When an added nitrogen atom in amorphous Ta₄N₅ (average over structural realizations) is calculated with r2SCAN on a learned potential's geometries (remark: a learned potential made the glass; too high, as those sites weren't relaxed in DFT), the median energy of its other sites above the most stable is 3.94 eV.